Simulation summary

tetragonal Al3CuPN5 (P-42_1m); r²SCAN+rVV10; formation energy per atom: -1.17 eV atom⁻¹
(101)-oriented monoclinic zinc palladium oxide Zn23PdO24 surface (C2/m); DFT (r2SCAN); surface energy per unit area: 0.83 J/m²
(10-14)-oriented rhombohedral Ni16Nb6Ge3As4 surface (R-3m), ISPIN = 1; DFT (r2SCAN); surface energy per unit area: 1.92 J/m²
orthorhombic Ba-Ag compound Ba3Ag4 (Immm); r²SCAN+rVV10; bulk elastic modulus: 27 GPa